Computed values

We ran r²SCAN on HSE06 geometries on a Mg_{Al} center in α-aluminum(III) oxide (charge +1, spin 1, about C1 symmetry, nucleus: O with 4 Al at 1.88 to 2.04 Å, 6.87 Å from the atom with the most spin) and found that its ¹⁷O NQCC is -1.45 MHz and its spin density integrated over the atom's Voronoi cell is 0.193 electrons. We ran r²SCAN on HSE06 geometries on a Re_{Si} center in quartz (silicon(IV) oxide) (P3₂21, #154) (charge -1, spin 2, about C2 symmetry, nucleus: O with 1 Si at 1.58 Å and 1 Re at 1.97 Å, 1.97 Å from the atom with the most spin, mean of 2 alike) (remark: the ground state is unsure) and found that its ¹⁷O NQCC is -3.62 MHz and its spin density integrated over the atom's Voronoi cell is 0.187 electrons. When a Ni_{Hf} center in monoclinic hafnium(IV) oxide (charge +2, spin 1, about C1 symmetry, nucleus: O with 3 Hf at 2.02 to 2.18 Å, 2.76 Å from the atom with the most spin) is calculated with PBEsol on HSE06 geometries (remark: a lower, rearranged state exists; the sign means little, as η is near 1), the ¹⁷O NQCC is 1.12 MHz. When Cu on Zr's site in monoclinic ZrO2 (P21/c) (charge +2, spin 3/2, about C1 symmetry, nucleus: O with 3 Zr at 2.09 to 2.16 Å, 3.93 Å from the atom with the most spin) is calculated with DD-PBE0 on HSE06 geometries (remark: a lower, rearranged state exists; the ground state is unsure; the sign means little, as η is near 1), the ¹⁷O NQCC is -1.26 MHz. We ran r²SCAN on HSE06 geometries on a Fe_{Ti} center in anatase (titanium(IV) oxide) (charge +2, spin 2, about Cs symmetry, nucleus: O with 3 Ti at 1.91 to 2.00 Å, 4.28 Å from the atom with the most spin, mean of 2 alike) (remark: a lower, rearranged state exists) and found that its ¹⁷O NQCC is -0.94 MHz and its spin density integrated over the atom's Voronoi cell is 0.035 electrons. We ran PBEsol on HSE06 geometries on a Pt_{Zn} center in wurtzite zinc monoxide (charge +1, spin 1/2, about Cs symmetry, nucleus: O with 4 Zn at 1.97 to 1.98 Å, 5.2 Å from the atom with the most spin, mean of 2 alike) and found that its ¹⁷O NQCC is 0.20 MHz and its spin density integrated over the atom's Voronoi cell is 0.012 electrons. We ran r²SCAN on HSE06 geometries on a vacancy of O in α-quartz GeO2 (P3121) (charge +1, spin 1/2, about C1 symmetry, nucleus: O with 2 Ge at 1.74 to 1.75 Å, 3.33 Å from the atom with the most spin) (remark: this charge is never the stable one) and found that its ¹⁷O NQCC is -7.25 MHz and its spin density integrated over the atom's Voronoi cell is 0.013 electrons. When a V_{Sr} center in tetragonal strontium titanium trioxide (I4/mcm, #140) (charge -1, spin 1/2, about C1 symmetry, nucleus: O with 2 Ti at 2.08 to 2.09 Å and 2 Sr at 2.72 to 2.78 Å, with the most spin) is calculated with r²SCAN on HSE06 geometries (remark: this charge is never the stable one; some of the distortion may be the host's own), the ¹⁷O NQCC is -12.0 MHz and the spin density integrated over the atom's Voronoi cell is 0.712 electrons.